Q: What does transition-state theory on optB88-vdW//r2SCAN+rVV10 (no better than guessing on published processes) give for the initial uptake of tetrakis(dimethylamido)hafnium with no inhibitor on TiN(111), with a full layer of NH in the places of the next N versus amorphous HfO2 with 6.7 OH per nm² (precursor at 10 Pa) (remark: r2SCAN+rVV10 missed its lab check on sticking probabilities; first steps on ideal surfaces, not a film's selectivity; one patch of a glass that a learned potential made; this approach missed its lab check on selectivity)?
A: The log10 of the uptake rate on NH-covered TiN over that on HfO2 (150 °C) is -6.5, the log10 of the uptake rate on NH-covered TiN over that on HfO2 (250 °C) is -6.9 and the log10 of the uptake rate on NH-covered TiN over that on HfO2 (350 °C) is -7.2.